Computed values

When MgO is calculated with PBE+D3, the electron effective mass m* is 0.34 m_e.
We ran DFT (PBE) on ordered Mg0.25Cd0.75S0.75Se0.25 (Pm) and found that its electron effective mass m* is 0.15 m_e.
When SrBiO3 (P21/c) (+4.5% biaxial strain in the (001) plane) is calculated with DFT (PBEsol) (remark: doubtful: the gap is so narrow that the bands may be inverted), the electron effective mass m* is 0.41 m_e.
When Sr2ScNbO6 (P4/mmm) is calculated with DFT (PBEsol) (remark: doubtful), the electron effective mass m* is 0.43 m_e.
We ran WC on KBiHf2O6 (C2/m) and found that its electron effective mass m* is 1.37 m_e.
We ran DFT-LDA on LiGaO2 (P41212) and found that its electron effective mass m* is 0.40 m_e.
We ran GFN1-xTB (tight binding) on GeSi11 (P3m1) and found that its electron effective mass m* is 0.34 m_e.
We ran rSCAN on NaCl-type NaBr (at 6 GPa) and found that its electron effective mass m* is 0.30 m_e.